Relaxed structures from a DFT study of Co(cyclo[C(CHCH3)CHCHCHCH])(EtCp) adsorbed on Co(0001)

They can include metastable forms and reference structures, such as a clean host or a free molecule. Learned potentials proposed many of the starting structures, and made any amorphous part.

A slab (C14Co101H17, net moment 163 μB), relaxed in rev-vdW-DF2 with the first 50 atoms held:
132
Lattice="12.3913 0 0 -6.1956 10.7311 0 0 0 25" pbc="T T F"
Co 0 1.431 6
Co 2.478 1.431 6
Co 4.956 1.431 6
Co 7.435 1.431 6
Co 9.913 1.431 6
Co -1.239 3.577 6
Co 1.239 3.577 6
Co 3.717 3.577 6
Co 6.196 3.577 6
Co 8.674 3.577 6
Co -2.478 5.723 6
Co 0 5.723 6
Co 2.478 5.723 6
Co 4.957 5.723 6
Co 7.435 5.723 6
Co -3.717 7.87 6
Co -1.239 7.87 6
Co 1.239 7.87 6
Co 3.717 7.87 6
Co 6.196 7.87 6
Co -4.957 10.016 6
Co -2.478 10.016 6
Co 0 10.016 6
Co 2.478 10.016 6
Co 4.957 10.016 6
Co 1.239 0.715 8.001
Co 3.717 0.715 8.001
Co 6.196 0.715 8.001
Co 8.674 0.715 8.001
Co 11.152 0.715 8.001
Co 0 2.862 8.001
Co 2.478 2.862 8.001
Co 4.957 2.862 8.001
Co 7.435 2.862 8.001
Co 9.913 2.862 8.001
Co -1.239 5.008 8.001
Co 1.239 5.008 8.001
Co 3.717 5.008 8.001
Co 6.196 5.008 8.001
Co 8.674 5.008 8.001
Co -2.478 7.154 8.001
Co 0 7.154 8.001
Co 2.478 7.154 8.001
Co 4.957 7.154 8.001
Co 7.435 7.154 8.001
Co -3.717 9.3 8.001
Co -1.239 9.3 8.001
Co 1.239 9.3 8.001
Co 3.717 9.3 8.001
Co 6.196 9.3 8.001
Co -0.01 1.425 10.037
Co 2.457 1.444 9.993
Co 4.979 1.42 10.047
Co 9.9 1.421 10.041
Co -1.241 3.57 10.031
Co 1.235 3.579 10.041
Co 3.715 3.577 10.034
Co 6.192 3.579 10.024
Co 8.67 3.576 10.039
Co -2.484 5.721 10.041
Co 0.004 5.712 10.025
Co 2.479 5.726 10.039
Co 4.954 5.727 10.019
Co 7.446 5.735 10.043
Co -1.255 7.839 9.999
Co 1.239 7.878 10.026
Co 3.715 7.892 10.045
Co 6.217 7.871 10.033
Co -2.493 10.013 10.036
Co 0.016 10.034 10.043
Co 7.42 1.409 10.072
Co -3.706 7.878 10.089
Co -4.935 10.01 10.063
Co 2.487 10.017 10.066
Co 4.956 10.005 10.057
Co 3.672 0.816 11.919
Co 6.179 4.999 11.944
Co 0.014 7.117 11.938
Co 4.954 7.152 11.933
Co -1.202 9.23 11.891
Co 11.165 0.713 11.973
Co 1.236 0.759 11.966
Co 8.675 0.771 12.023
Co -0.002 2.866 11.982
Co 2.471 2.891 11.978
Co 4.953 2.881 11.967
Co 7.418 2.887 11.954
Co 9.919 2.876 11.962
Co -1.212 4.986 11.957
Co 1.245 5.005 11.984
Co 3.72 5.008 11.974
Co 8.683 4.999 12.003
Co 2.487 7.138 11.964
Co 7.403 7.139 12.024
Co 1.229 9.253 12.003
Co 6.233 9.314 11.972
Co -2.442 7.12 12.065
Co 3.74 9.297 12.099
Co 6.132 0.714 12.193
Co -3.691 9.364 12.173
Co -1.825 10.375 13.711
C -3.617 6.534 13.905
C 8.825 0.593 14.028
C 7.478 7.217 14.012
C -4.617 8.654 13.999
C 2.981 8.987 14.036
C 1.532 9.227 13.993
C 3.647 10.266 14.033
C 1.32 10.677 14.009
C -2.544 7.501 14.051
C -3.161 8.855 14.119
H 8.886 5.488 14.23
C 6.223 0.583 14.263
H -5.324 9.374 14.424
H 4.645 10.433 14.446
H 8.997 1.558 14.508
H 6.897 2.643 14.507
H 3.399 8.083 14.482
H 0.826 8.555 14.49
H 6.204 5.578 14.567
H 5.411 7.153 14.594
H -1.602 7.264 14.55
C 6.357 6.639 14.843
H -0.564 10.564 14.922
C 6.228 1.918 15.001
H 5.225 2.366 15.013
H -2.841 9.552 14.976
H 6.57 1.792 16.045
C 6.634 6.753 16.35
H 7.556 6.217 16.621
H 6.753 7.804 16.652
H 5.805 6.323 16.932
